Calculated properties

Compound  Space group  System  Method  Remark  ¹⁷O A-tensor eigenvalue of smallest magnitude [MHz]  Oxygen-17 hyperfine interaction tensor eigenvalue with the middle absolute value [MHz]  ¹⁷O principal hyperfine coupling constant (largest in magnitude) [MHz]  Core-polarisation term of the isotropic ¹⁷O HFCC [MHz]
magnesium oxide (MgO)  -  titanium-boron pair (Ti_Mg–B_Mg), charge +1, spin 1, about C1 symmetry, nucleus: O with 4 Mg at 2.01 to 2.08 Å and 1 Ti at 2.08 Å, 2.08 Å from the atom with the most spin  HSE06 hybrid DFT  -  -1.87  2.88  3.87  0.38
bixbyite Y2O3  -  aluminum incorporated on the yttrium sublattice (Al_Y), charge +2, spin 1, on the Y site with 6 O at a mean 2.28 Å, about C2 symmetry, nucleus: O with 1 Al at 1.85 Å and 3 Y at 2.43 to 2.66 Å, 2.81 Å from the atom with the most spin, mean of 2 alike  HSE06 hybrid DFT  -  3.04  -4.87  -14.9  7.12
monoclinic Ga2O3  -  lithium incorporated on the gallium sublattice (Li_Ga), charge +1, spin 3/2, on the Ga site with 4 O at a mean 1.84 Å, about Cs symmetry, nucleus: O with 3 Ga at 1.85 to 2.01 Å, 4.91 Å from the atom with the most spin, mean of 2 alike  HSE06 hybrid DFT  the ground state is unsure  -3.78  -3.86  -29.2  7.13
theta-Al2O3  -  vacancy-nitrogen pair (V_O–N_O), charge 0, spin 1/2, on the O site with 3 Al at a mean 1.83 Å and the O site with 4 Al at a mean 1.93 Å, about Cs symmetry, nucleus: O with 3 Al at 1.76 to 1.89 Å, 3.43 Å from the atom with the most spin, mean of 2 alike  HSE06 hybrid DFT  this charge is never the stable one  -8.92  -8.98  -15.1  1.32
zircon-type HfSiO4  -  vacancy-silicon pair (V_O–Si_Hf), charge +1, spin 1/2, about Cs symmetry, nucleus: O with 1 Si at 1.63 Å and 2 Hf at 2.20 to 2.23 Å, 1.63 Å from the atom with the most spin  HSE06 hybrid DFT  this charge is never the stable one  -52.0  -53.6  -96.7  10.4
monoclinic ZrO2  -  rhodium incorporated on the zirconium sublattice (Rh_Zr), charge -2, spin 1/2, about C1 symmetry, nucleus: O with 3 Zr at 2.08 to 2.15 Å, 2.85 Å from the atom with the most spin  HSE06 hybrid DFT  this charge is never the stable one  -2.20  -2.30  -5.22  0.42
hafnium oxide (HfO2)  #29  indium incorporated on the hafnium sublattice (In_Hf), charge +1, spin 1, about C1 symmetry, nucleus: O with 3 Hf at 2.04 to 2.25 Å, 2.42 Å from the atom with the most spin  HSE06 hybrid DFT  a lower, rearranged state exists; the electron may be partly the host's own  0.79  1.96  -49.1  14.6
hexagonal La2O3  #164  nitrogen-nitrogen pair (N_O–N_O), charge +1, spin 1/2, on the O site with 6 La at a mean 2.73 Å and the O site with 4 La at a mean 2.39 Å, about Cs symmetry, nucleus: O with 4 La at 2.35 to 2.43 Å, 4.96 Å from the atom with the most spin  HSE06 hybrid DFT  this charge is never the stable one  -2.09  -2.11  -4.39  0.55